| compound | space group | case | theory | remark | M_tot per cell [Bohr magnetons] | maximum local spin moment [Bohr magnetons] |
|---|---|---|---|---|---|---|
| ZnKSb | #187 | Zn-site Li, 1/8 substitution | r2SCAN | doubtful: the moment doesn't fit the electron count, so bands are partly filled on this k-mesh | 0.515 | 0.040 |
| CdP2 | Pna21 | Sc substituting for Cd, 1 in 16 | PBEsol | - | 1 | 0.321 |
| V2CaO5 | #11 | Ca-site Sc, 1/4 substitution | r2SCAN | doubtful | 0.010 | 0.965 |
| Mg2SiO4 | #164 | Si-site Ag, 1/4 substitution | PBEsol | - | 0.999 | 0.467 |
| CuK4CsO2Se | #123 | O-site N, 1/8 substitution | r²SCAN+D3(BJ) | - | 1 | 0.471 |
| ilmenite TiNiO3 | #148 | Ti-site Hf, 1/8 substitution | PBEsol | not the ground state | 16 | 1.517 |
| Bi2Mg2NaK | #99 | neutral antisite Mg on the Na sublattice, 24-atom supercell | HSE06 | doubtful | 0.250 | 0.030 |
| stannite HgCu2GeS4 | #121 | Cu-site Pd, 1/8 substitution | AM05 | doubtful | 0.365 | 0.151 |